Simulation summary

[HSE06] NaSi2N3 (Cmc21): theoretical band gap = 5.76 eV
[r2SCAN] Rb2PtAuO4 (Amm2): hole mass (along a) = 12 m_e, hole mass (along b) = 28 m_e
[r2SCAN+U] potassium uranium molybdenum oxide K2UMoO6 (I4/mmm): sizes of spin moments (with spin-orbit coupling, Mo) = 1.03 μB
[HSE06] C3H5NS2 (P-1): theoretical least direct gap = 3.83 eV, theoretical band gap with spin-orbit coupling = 3.83 eV
[r2SCAN + spin-orbit coupling] potassium tantalum fluoride K3TaF8 (P63mc): valence spin splitting = 0.00 meV, conduction spin splitting = 0.00 meV
[r2SCAN] intermetallic Ca2MgIr3 (P63/mmc): mean Bader basin volume (Ca) = 12.8 Å³, mean Bader basin volume (Mg) = 5.8 Å³, mean Bader basin volume (Ir) = 26.5 Å³
[r2SCAN+rVV10] γ-In2S3 (P-3m1): hole mass (in the ab plane) = 2.2 m_e, hole mass (along c) = 0.42 m_e
[HSE06] thallium bromide TlBr2 (Pnna): theoretical band gap = 2.32 eV
[r2SCAN + spin-orbit coupling] Ti5Co3 (P4/mmm): spin magnetisation = 0.20 T
[r2SCAN+U+rVV10] C10H14MnO12 (C2/c): electrons per atom (filled shells, Mn 3d) = 5.2, band centre from the valence band top (filled shells, Mn 3d) = -2.03 eV, electrons per atom (filled shells, H 1s) = 0.5, band centre from the valence band top (filled shells, H 1s) = -6.94 eV, electrons per atom (filled shells, C 2p) = 2.3, band centre from the valence band top (filled shells, C 2p) = -6.34 eV
[r2SCAN] lanthanum silver aluminum sulfide La2AgAlS5 (Cmc21): gap slope with pressure = -22.4 meV/GPa, theoretical gap slope with log volume = 1.43 eV, theoretical least direct gap slope with log volume = 1.16 eV, hydrostatic bulk modulus = 64.1 GPa
[r2SCAN] TiNiSi-type TiPtGe: mean Bader charge (Ti) = 1.46 e, mean Bader charge (Pt) = -1.19 e, mean Bader charge (Ge) = -0.27 e
[r2SCAN] rubidium platinum hydride Rb2PtH4 (P42/mnm): nearest neighbours (Pt–H) = 1.65 Å, nearest neighbours (Rb–H) = 2.97 Å
[r2SCAN] Pd3Ag8 (C2/m): mean interband ε2 from 800 to 2500 nm = 20
[r2SCAN] CaLaSi4 (I-4m2): wavelength (dip in reflectance) = 440 nm, reflectance (dip in reflectance) = 46 %
[r2SCAN+rVV10] barium copper gold phosphide Ba2CuAuP2 (P-6m2): shear modulus = 37.4 GPa, Young's modulus = 94.5 GPa, Poisson ratio = 0.27, density = 6.80 g/cm³, hydrostatic bulk modulus = 66.9 GPa, universal anisotropy index = 0.07